Simulation summary

Compound, Space group, System, Method, Result
F5LiRu, C2/c, Mössbauer signal from 99Ru nuclei, r²SCAN, Ru isomer shift relative to Ru metal -0.36 mm/s; signed quadrupole coupling constant (QCC) of Ru -1.25 mm/s; Vzz at the Ru nucleus -16.1 ×10²¹ V/m²; asymmetry parameter η of the Ru EFG tensor 0.79
GaO12Tc3, R3c, -, r²SCAN, conduction-band effective mass 17.00 mₑ
HfNbMo2, P4/mmm, -, r²SCAN, hyperbolic spectral bandwidth Δ(ħω) 0.00 eV; average interband contribution to Im(ε) in the 800–2500 nm range 44
InO6RuZn2, C2/c, -, r²SCAN, 46 component of the elastic stiffness tensor in Voigt notation 4.1 GPa